Simulation summary

According to HISS, an O vacancy near the interface of amorphous HfO2 on amorphous SiO2 (2.7 Å into the amorphous HfO2 from interface 1, total charge +2, reaction: H in the O vacancy + H on a nearby anion → the vacancy + H2) (remark: one path at one site in one model; not checked against measurements) has a forward reaction barrier of 1.42 eV, an activation energy of the reverse reaction of 0.28 eV and a reaction energy (negative = exothermic) of 1.14 eV. At the hybrid DFT (HSE06) level, a near-interface Si dangling bond with two O and one Si back-bonds at SiO₂ on Si(001) (model 2) (0.9 Å into the amorphous SiO2 from interface 1, total charge 0, reaction: Si-H + HF → Si-F + H2) (remark: one path at one site in one model; the reactants have a lower arrangement; not checked against measurements) shows a forward reaction barrier of 1.30 eV and a reaction energy (negative = exothermic) of -1.36 eV. At the DFT (r2SCAN) level, near-interfacial V_O in an amorphous ZrO₂/Al₂O₃ bilayer, both layers amorphous (0.6 Å into the amorphous ZrO2 from interface 1, total charge +1, reaction: H in the O vacancy → the vacancy + H on a nearby anion) (remark: one path at one site in one model; not checked against measurements) shows a forward reaction barrier of 2.52 eV, an activation energy of the reverse reaction of 0.46 eV and a reaction energy (negative = exothermic) of 2.06 eV. At the LC-ωPBE level, an unsaturated bond on a C atom bonded to three Si atoms, close to the interface of SiO₂ on the polar faces of 4H-SiC, model 4 (0.8 Å into the 4H-SiC from interface 2, the C face, (000-1), of 4H-SiC against SiO2, total charge 0, reaction: C• + H2 → C-H + H) (remark: one path at one site in one model; the same calculation in HSE06 missed its lab check) shows a forward reaction barrier of 0.47 eV, an activation energy of the reverse reaction of 0.53 eV and a reaction energy (negative = exothermic) of -0.06 eV.